Calculated properties

Calculations on one impact of a neutral 25 eV Ar atom on Si(100)-(2×1), with one OH and one H on each dimer, and every OH on the same side of the row, after 3.4 exchanges per nm² of OH for Cl (incident along the normal, on a line that passes 1.39 Å from Cl 1.9 Å above the top and 1.74 Å from Si 0.1 Å below the top, slab at 0 K, depths below the host's highest atom, negative above it) with r²SCAN molecular dynamics (remark: one trajectory, not a mean) yield a kinetic energy of the projectile (at 1.2 fs) of 25.01 eV, a kinetic energy of the projectile (at 7.1 fs) of 24.95 eV, a kinetic energy of the projectile (at 13 fs) of 24.35 eV, a kinetic energy of the projectile (at 19.1 fs) of 21.44 eV, a kinetic energy of the projectile (at 25.9 fs) of 16.38 eV and a kinetic energy of the projectile (at 33.3 fs) of 15.96 eV.

With r²SCAN molecular dynamics, we obtain for one impact of a neutral 50 eV Ar atom on monolayer of WSe2 (incident along the normal, aimed at a point 0.1 Å from the middle of the widest gap between the top atoms, on a line that passes 1.81 Å from Se at the top and 1.94 Å from Se at the top, slab at 0 K, depths below the host's highest atom, negative above it) (remark: one trajectory, not a mean) a kinetic energy of the projectile (at 0.8 fs) of 50.02 eV, a kinetic energy of the projectile (at 5 fs) of 49.90 eV, a kinetic energy of the projectile (at 9.2 fs) of 49.08 eV, a kinetic energy of the projectile (at 13.5 fs) of 45.92 eV, a kinetic energy of the projectile (at 18 fs) of 38.37 eV and a kinetic energy of the projectile (at 19.9 fs) of 34.41 eV.

Calculations on one impact of a neutral 50 eV Ar atom on β-Si3N4(0001) with 6.0 Si-H and 6.0 NH per nm² (incident along the normal, on a line that passes 0.10 Å from H 0.6 Å above the top and 0.53 Å from N 0.2 Å below the top, slab at 0 K, depths below the host's highest atom, negative above it) with r²SCAN molecular dynamics (remark: one trajectory, not a mean) yield a kinetic energy of the projectile (at 0.8 fs) of 50.03 eV, a kinetic energy of the projectile (at 5 fs) of 49.95 eV, a kinetic energy of the projectile (at 9.2 fs) of 48.94 eV, a kinetic energy of the projectile (at 13.4 fs) of 42.46 eV, a kinetic energy of the projectile (at 16.6 fs) of 32.58 eV and a kinetic energy of the projectile (at 18.1 fs) of 28.22 eV.

With r²SCAN molecular dynamics, we obtain for one impact of a neutral 50 eV Ar atom on a-SiO2 (free OH areal density 1.4 nm⁻²) (incident at 75° from the normal, on a line that passes 1.09 Å from O 0.7 Å below the top and 0.87 Å from Si 1.7 Å below the top, slab at 0 K, depths below the host's highest atom, negative above it) (remark: the total energy wasn't well conserved; one trajectory, not a mean; a learned potential made the glass) a kinetic energy of the projectile (at 0.8 fs) of 50.01 eV, a kinetic energy of the projectile (at 5 fs) of 50.00 eV, a kinetic energy of the projectile (at 9.2 fs) of 50.02 eV, a kinetic energy of the projectile (at 13.4 fs) of 50.03 eV, a kinetic energy of the projectile (at 17.6 fs) of 50.04 eV and a kinetic energy of the projectile (at 21.7 fs) of 50.04 eV.

Calculations on one impact of a neutral 80 eV Ar atom on graphite cut parallel to the (0001) plane (incident along the normal, aimed at a point 0.1 Å from the middle of the widest gap between the top atoms, on a line that passes 1.32 Å from C at the top and 1.36 Å from C at the top, slab at 0 K, depths below the host's highest atom, negative above it) with r²SCAN molecular dynamics (remark: one trajectory, not a mean) yield a kinetic energy of the projectile (at 20.2 fs) of 23.24 eV, a kinetic energy of the projectile (at 26.8 fs) of 17.86 eV, a kinetic energy of the projectile (at 149 fs) of 1.72 eV, a kinetic energy of the projectile (at 324 fs) of 1.45 eV, a kinetic energy of the projectile (at 506.3 fs) of 0.63 eV and a kinetic energy of the projectile (at 699.1 fs) of 0.82 eV.

With r²SCAN molecular dynamics, we obtain for one impact of a neutral 25 eV Ar atom on initially bare TiN(100), after adding 8.4 Cl per nm² (incident along the normal, aimed at a point 0.1 Å from the highest atom, which is Cl, on a line that passes 0.10 Å from Cl 2.2 Å above the top and 0.10 Å from Ti at the top, slab at 0 K, depths below the host's highest atom, negative above it) (remark: one trajectory, not a mean) a kinetic energy of the projectile (at 1.2 fs) of 25.02 eV, a kinetic energy of the projectile (at 7.1 fs) of 24.93 eV, a kinetic energy of the projectile (at 13.1 fs) of 23.79 eV, a kinetic energy of the projectile (at 19.4 fs) of 17.10 eV, a kinetic energy of the projectile (at 26.1 fs) of 4.44 eV and a kinetic energy of the projectile (at 35.5 fs) of 0.26 eV.

Calculations on one impact of a neutral 25 eV Ar atom on F-covered W(110) (14.2 F nm⁻², added to the bare surface) (incident along the normal, aimed at a point 0.1 Å from the highest atom, which is F, on a line that passes 0.08 Å from F 1.6 Å above the top and 1.37 Å from W at the top, slab at 0 K, depths below the host's highest atom, negative above it) with r²SCAN molecular dynamics (remark: one trajectory, not a mean) yield a kinetic energy of the projectile (at 1.2 fs) of 25.01 eV, a kinetic energy of the projectile (at 7.1 fs) of 24.86 eV, a kinetic energy of the projectile (at 13 fs) of 22.92 eV, a kinetic energy of the projectile (at 20.5 fs) of 10.17 eV, a kinetic energy of the projectile (at 21.8 fs) of 7.47 eV and a kinetic energy of the projectile (at 48.7 fs) of 0.57 eV.

With r²SCAN molecular dynamics, we obtain for one impact of a neutral 25 eV Ar atom on AlN(0001) with NH2 on three in four of the top Al atoms and NH3 on the rest (incident along the normal, on a line that passes 0.88 Å from H 0.5 Å above the top and 0.77 Å from H 0.3 Å above the top, slab at 0 K, depths below the host's highest atom, negative above it) (remark: the total energy wasn't well conserved; one trajectory, not a mean) a kinetic energy of the projectile (at 110.2 fs) of 0.75 eV, a kinetic energy of the projectile (at 138.3 fs) of 1.40 eV, a kinetic energy of the projectile (at 159.3 fs) of 2.18 eV, a kinetic energy of the projectile (at 177.6 fs) of 2.60 eV and a kinetic energy of the projectile (at 195.2 fs) of 2.64 eV.